{"compound": "Pt2AgGa2", "space_group": "P4/mbm, #127", "method": "PET-MAD-S 1.6 (machine-learned potential)", "lowest optical phonon at the zone centre (negative if imaginary) [cm⁻¹]": -28.84}
{"compound": "WMoSSe3", "space_group": "P2/m, #10", "method": "MACE-MPA-0+D3(BJ) (machine-learned potential)", "lowest optical phonon at the zone centre (negative if imaginary) [cm⁻¹]": 19.36}
{"compound": "CoNiCu3", "space_group": "I4mm, #107", "method": "DFT (PBEsol)", "lowest optical phonon at the zone centre (negative if imaginary) [cm⁻¹]": 114.2}
{"compound": "MgGa2", "space_group": "I4/mmm, #139", "method": "GAM", "lowest optical phonon at the zone centre (negative if imaginary) [cm⁻¹]": 123.2}
{"compound": "RhNiCuZn", "space_group": "F-43m, #216", "method": "MACE-MPA-0 (machine-learned potential)", "lowest optical phonon at the zone centre (negative if imaginary) [cm⁻¹]": 158.8}
{"compound": "La2FeGe4", "space_group": "Amm2, #38", "method": "r2SCAN meta-GGA", "remark": "doubtful", "lowest optical phonon at the zone centre (negative if imaginary) [cm⁻¹]": 77.57}
{"compound": "Pb3S2Br2", "space_group": "C2/m", "method": "DFT (PBEsol)", "lowest optical phonon at the zone centre (negative if imaginary) [cm⁻¹]": 41.77}
{"compound": "Sc2Ti2Sn2O", "space_group": "I4/mmm, #139", "method": "DFT (PBEsol)", "lowest optical phonon at the zone centre (negative if imaginary) [cm⁻¹]": 83.64}